IrSr₂Zn (space group R3m); BLYP; density of states within about 0.4 eV of the Fermi energy: 0.537 states/eV per atom
GeNi₃PtSi₃ (space group R3), neutral platinum vacancy, 32 atoms per supercell; HSE06; density of states within about 0.4 eV of the Fermi energy: 0.296 states/eV per atom
Ge₂NbTa₂Zr (space group P4mm); r²SCAN; density of states within about 0.4 eV of the Fermi energy: 0.408 states/eV per atom
Ag₉Cu (space group P4/m); r²SCAN; average volume per atom: 16.7 Å^3/atom
CdNa₂Se₄Si (space group I4̄2m), (001)-oriented surface, 9.9-Å-thick slab; PBEsol (remark: doubtful: the gap is so narrow that the bands may be crossed or inverted); computed E_g: 0.06 eV
CaRuCoAs2 (space group I-4m2), (100) surface, 4.0 Å film; PBEsol; net magnetic moment μ: 0.12 Bohr magnetons per atom
BaInRh₂, (101̄0) surface slab, about 12 Å thick, orientation given in the ordered crystal's axes, with cobalt in place of the outermost rhodium; HSE12; computed E_g: 0.00 eV
4H-stannic sulfide (space group P6₃mc), tellurium substituting for tin, 1 out of 18; LDA; ΔE_sub: 1.49 eV
In₈N₅P₃ (space group Pm), neutral copper interstitial defect, 32-atom simulation cell, with respect to the elemental phases; HSE06 (remark: doubtful: it includes the strain energy of another functional's geometry); formation enthalpy: 1.04 eV
Fe₂PtTa (space group I4̄m2), (100)-oriented surface, 7.4-Å-thick slab; PBEsol; ⟨d_NN⟩: 2.571 angstrom; height difference between the highest and lowest nuclei in the film: 5.521 angstrom; closest atom–atom distance: 2.460 angstrom
lithium metaniobate (space group Pm), nitrogen substituting for oxygen (2-fold site), 1 out of 18; AM05; total spin magnetic moment of the cell: 1 μB; maximum local spin moment: 0.727 μB
cubic palladium diselenide, sodium substituting for palladium, 1 out of 8; r²SCAN; ΔE_sub: -1.10 eV